DFT results

formula & symmetry & system & theory & remark & result \\
\hline
Rb$_5$PI$_2$ & P4/mmm & - & GGA-PBEsol & - & theoretical bandgap energy 0.53 eV \\
RuNi2Cu & R3m & - & GGA-PBEsol & - & V/N 11.5 Å^3/atom \\
Al$_2$Rh & Fm-3m & - & GGA-PBEsol & - & formation energy -0.65 eV/atom \\
GaBP$_2$ & P3m1 & (0001) biaxial strain, ε = +2% & WC & - & theoretical smallest valence-to-conduction band gap at the same k-point 0.800 eV \\
GeSSe & Pc & - & TPSS & - & electron band mass 0.64 m0 \\
ordered MoSe$_{0.5}$Te$_{1.5}$ & P3m1 & uniaxial strain ∥ [11-20]: +0.5% & GLLB-SC & - & theoretical smallest valence-to-conduction band gap at the same k-point 1.064 eV \\
TiTaGe2Si2 & C2 & - & LAK & - & mean density of states in a window of roughly ±0.2 eV centred on E$_F$ 0.256 states/eV per atom \\
SnGa & R-3m & - & SevenNet-0 (machine-learned potential) & doubtful: it relaxed to a cell whose proportions differ from the given one's by over 8% & energy difference ΔE with respect to the Imm2 phase 12.72 meV/atom \\